Computed values

r²SCAN gives PtPd2Hf [P4/mmm] a G-modulus of 101 GPa, a Young's modulus (Y) of 261 GPa, a Poisson's ratio ν of 0.30, a density of 15.3 g/cm^3, a modulus of hydrostatic compression of 214 GPa and a universal elastic anisotropy (A_U) of 0.22.
r2SCAN+rVV10 gives ZrTlRbBr6 [P-31c] an average volume per atom of 37.9 A^3/atom.
r2SCAN+U gives Cu3ZnF7 [R3m] a copper 3d density of states at the Fermi energy per eV per copper atom of 1.05, a zinc 3d density of states at the Fermi energy per eV per zinc atom of 0.007 and a fluorine 2p density of states at the Fermi energy per eV per fluorine atom of 0.066.
r²SCAN gives Zn2Au3Cu2 [C2/m] an interband imaginary permittivity ε″ at 3 eV of 6.7 and an interband imaginary permittivity ε″ at 5 eV of 5.0.